First-principles data

[r2SCAN+U] Tb2NiMnO6 (space group P21/c): Curie temperature without 4f moments = 126 K, mean field temperature without 4f moments = 183 K, Curie Weiss temperature without 4f moments = 172 K, magnon bandwidth = 83 meV, spin wave stiffness = 75 meV Å², exchange stiffness = 1.4 pJ/m
[DFT (r2SCAN)] NdFe2Ge2 (space group I4/mmm): Curie temperature without 4f moments = 883 K, mean field temperature without 4f moments = 1420 K, Curie Weiss temperature without 4f moments = 1420 K, magnon bandwidth = 592 meV
[DFT (r2SCAN)] rhombohedral perovskite NiPrO₃: Curie temperature without 4f moments = 418 K, mean field temperature without 4f moments = 741 K, Curie Weiss temperature without 4f moments = 741 K, magnon bandwidth = 1040 meV